Simulation summary

| Formula | Space group | System | Theory | Remark | Result |
|---|---|---|---|---|---|
| tetragonal STO | #140 | Co_Ti defect, charge -1, spin 2, about C1 symmetry, nucleus: Ti with 6 O at 1.88 to 2.05 Å, 3.89 Å from the atom with the most spin | r2SCAN on HSE06 geometries | not checked against measurements; the ground state is unsure; some of the distortion may be the host's own | ⁴⁷Ti quadrupolar coupling constant 4.92 MHz |
| rutile titanium dioxide | #136 | Al_Ti-Ga_Ti pair, charge -1, spin 1/2, about C1 symmetry, nucleus: Ti with 6 O at 1.89 to 2.00 Å, 4.45 Å from the atom with the most spin | r2SCAN on HSE06 geometries | this charge is never the stable one | ⁴⁷Ti quadrupolar coupling constant -19.5 MHz; Voronoi spin population of the atom 0.000 electrons |